Computed values

amorphous SiO2 with 4.1 × 10¹⁴ OH groups/cm², reaction O-H* + O-SnMe(NMe2)2* → (O)2SnMe(NMe2)* + HNMe2 (later ligand exchange; following O-H* + SnMe(NMe2)3 → O-SnMe(NMe2)2* + HNMe2; the grafted Sn is bonded to one O of the surface), 1.45 nm² cell / HSE06-D3(BJ)//r2SCAN+rVV10 (remark: one patch of a glass that a learned potential made) / lowest unoccupied orbital energy of the slab on the vacuum scale after the step, once any gaseous product has left: -1.48 eV